DFT results

formula	symmetry	theory	T_c (isotropic Migdal–Eliashberg) [K]
NbRhSi	Pnma, orthorhombic	isotropic Eliashberg theory in PBEsol	0.0
Mg2In6Sn	P-1, triclinic	isotropic Eliashberg theory in r2SCAN	3.6